Computed values

Zr3GeO in Cmcm by r2SCAN+rVV10 => modulus of rigidity (G) 85 GPa, modulus of elasticity in tension 217 GPa
θ-TaN in P-6m2, No. 187 by GGA-PBEsol => modulus of rigidity (G) 256 GPa, modulus of elasticity in tension 622 GPa [measured: TaN (hexagonal): Young's modulus 590 GPa]
Hf3Al4C6 in R-3m, No. 166 by r²SCAN => modulus of rigidity (G) 151 GPa, modulus of elasticity in tension 363 GPa
WC-type ZrSe in P-6m2 by r2SCAN+rVV10 => modulus of rigidity (G) 80 GPa, modulus of elasticity in tension 199 GPa
Hf3SiC in Cmcm by r²SCAN => modulus of rigidity (G) 107 GPa, modulus of elasticity in tension 265 GPa
LiCaAs in Pnma, No. 62 by r²SCAN => modulus of rigidity (G) 37 GPa, modulus of elasticity in tension 87 GPa
MgAg2Zn in Fm-3m by r²SCAN => modulus of rigidity (G) 28 GPa, modulus of elasticity in tension 77 GPa
Mg4TcIn8Sn3As16 in I-4m2 by r2SCAN+rVV10 => modulus of rigidity (G) 26 GPa, modulus of elasticity in tension 67 GPa
Zr2Co2Zn in Immm by r²SCAN => modulus of rigidity (G) 49 GPa, modulus of elasticity in tension 131 GPa
BaZnBiSb in I4/mmm, No. 139 by r2SCAN+rVV10 => modulus of rigidity (G) 25 GPa, modulus of elasticity in tension 63 GPa
Ti8AlC4 in P63/mmc, No. 194 by r²SCAN => modulus of rigidity (G) 81 GPa, modulus of elasticity in tension 206 GPa
Be2Si2SbP3 in C2, No. 5 by r²SCAN => modulus of rigidity (G) 67 GPa, modulus of elasticity in tension 159 GPa